compound; space group; system; theory; remark; result
amorphous In-Ga oxide (In:Ga = 1:1); -; "O atom (bonded to 3 Ga; 2.46 Å from the defect) at an O vacancy holding one H (charge +1; as H on metal; the missing O was bonded to 2 In and 2 Ga; nearest metals In at 2.2 Å, Ga at 2.4 Å, Ga at 2.4 Å, In at 2.8 Å and Ga at 3.4 Å)"; HSE06 on r²SCAN geometries; "such values missed their lab check; a learned potential made the glass"; quadrupole coupling C_Q of ¹⁷O 6.80 MHz
gas-phase silylation SiH(N(CH3)2)3 + SiH4 → CH3N(CH3)SiH(SiH3)N(CH3)CH3 + HN(CH3)2; -; -; PW6B95-D3(BJ)//ωB97X-D3(BJ); not checked against measurements; activation enthalpy at 298 K (from separated reactants, singlet path) 172.5 kJ/mol
fluorinated bixbyite In2O3(111), with 3.4 F per nm²; -; reaction In(C2H5)3* → In vacancy + In(C2H5)3(g) at a top In atom (originally bonded to 3 O and 3 F), 1.78 nm² cell; HSE06-D3(BJ)//r²SCAN+rVV10; "not checked against measurements; a state may be metastable"; desorption energy of the etch product 1.50 eV
orthorhombic MoN; Pnma, #62; Ru solute, Δμi ≤ 0 and vacancy E_f ≥ 0 as the only bounds on the rich limits, no limits from other compounds; PBEsol on r²SCAN geometries; "not checked against measurements; the perfect host can distort, which makes this less sure; this route is in doubt"; "equilibrium activation energy of diffusion as an interstitial, from its most stable site (Mo-rich) 7.92 eV; equilibrium activation energy of diffusion as an interstitial, from its most stable site (N-rich) 8.99 eV"
gas-phase reaction RhCp(CO)(PH3) → RhCp(CO) + PH3; -; -; ωB97M-V//PBE0-D3(BJ); "not checked against measurements; a ground state's spin is unsure"; "bond dissociation enthalpy at 298 K 188.9 kJ/mol; Gibbs energy of reaction at 298 K and 1 bar 143 kJ/mol; Gibbs energy of reaction at 500 K and 1 bar 110 kJ/mol; Gibbs energy of reaction at 700 K and 1 bar 79 kJ/mol"
the gas-phase ion-pair formation e⁻ + TaO(OH)3 → TaO(OH)2⁺ + OH⁻ + e⁻; -; -; r²SCAN-D4//ωB97X-D3(BJ); not checked against measurements; thermochemical threshold energy at 0 K 11.56 eV
monoclinic HfO₂(001)/amorphous SiO₂ stack; -; "O atom (bonded to 1 Si at 1.64 Å and 2 Hf at 2.15 to 2.23 Å; 2.2 Å from the defect's centre; 0.1 Å into the amorphous SiO2 from the interface) at an O vacancy with added 2 H (charge 0; 0.3 Å into the amorphous SiO2 from the interface) in a stack"; PBEsol ΔSCF on HSE06 geometries; "atoms' shifts narrowly missed their lab check; one small model of the interface; atoms move off their sites"; "core-level O 1s binding-energy shift (relative to the same atom without the defect) -0.05 eV; initial-state part of the O 1s shift (relative to the same atom without the defect) -0.03 eV; final-state (screening) part of the O 1s shift (relative to the same atom without the defect) -0.02 eV"
amorphous InGaZnO_x (In/Ga/Zn molar ratio 1/3/2); -; "Ga atom (neighbours O at 1.84, 1.84 and 1.90 Å; H at 1.55 Å; nearest metal Ga at 2.81 Å; 1.55 Å from the defect) at an O vacancy holding one H (charge 0; as H on metal; the missing O was bonded to 3 Ga; nearest metals Ga at 1.7 Å, Ga at 2.0 Å, Ga at 2.1 Å, Ga at 3.4 Å and Ga at 3.6 Å)"; LAK on r²SCAN geometries; "a learned potential made the glass; this form is never the stable one in HSE06"; "net s spin on the atom (in its PAW sphere) 0.019 electrons; net p spin on the atom (in its PAW sphere) 0.025 electrons; net d spin on the atom (in its PAW sphere) 0.002 electrons"
the reaction CH2CHCHCHCHCH* → CH2CHCHCCHCH* + H* on Cu(111); -; -; harmonic transition-state theory on RPBE//rev-vdW-DF2; -; "log10 of the forward rate constant in s⁻¹ (200 °C) 0.7; log10 of the forward rate constant in s⁻¹ (300 °C) 2.9; log10 of the forward rate constant in s⁻¹ (400 °C) 4.4; log10 of the backward rate constant in s⁻¹ (300 °C, per site at unit coverages) 7.1"
amorphous InGaZnO4 of low density (4.75 g/cm³); -; "In atom (neighbours O at 2.03, 2.12 and 2.16 Å; H at 1.71 Å; nearest metal Zn at 3.03 Å; 1.71 Å from the defect) at an O vacancy holding two H (charge +2; as one H on metal and a hydroxyl; the missing O was bonded to 2 In and 1 Zn; nearest metals In at 2.0 Å, Zn at 2.5 Å, Zn at 2.8 Å, Zn at 3.7 Å and Ga at 4.0 Å)"; r²SCAN; "such values missed their lab check, which had only other elements; a learned potential made the glass; includes a lasting rearrangement of the glass"; "quadrupole coupling C_Q of ¹¹⁵In -475 MHz; field-gradient asymmetry η 0.07"
an isolated pair of neutral V and Ag atoms; -; lowest electronic state found, relative to the separate atoms; scalar-relativistic MP2; not checked against measurements; "interaction energy (0.3 Å apart) 7172.4 eV; interaction energy (0.35 Å apart) 4818.5 eV; interaction energy (0.4 Å apart) 3367.9 eV; interaction energy (0.45 Å apart) 2424.0 eV; interaction energy (0.5 Å apart) 1792.5 eV; interaction energy (0.6 Å apart) 1007.1 eV"
orthorhombic HfVP; Pnma, #62; r2SCAN cell and atomic positions, with c > a > b; LAK + Boltzmann transport with a constant mean free path; the same calculation in r2SCAN missed its lab check; "apparent carrier density from the size of the mean Hall coefficient at 295 K 10.2 ×10²² cm⁻³; Hall mobility at 295 K per nm of mean free path 0.264 cm²/(V s)"